Simulation summary

With r2SCAN+rVV10, we obtain for Ag_i in Cd3BeSe4 in P-43m a difference in total cell magnetic moment (with minus without one interstitial Ag atom) of 0.00 μB.
Calculations on Ag_i in Ti2S in Pnnm with r²SCAN yield a difference in total cell magnetic moment (with minus without one interstitial Ag atom) of 0.00 μB.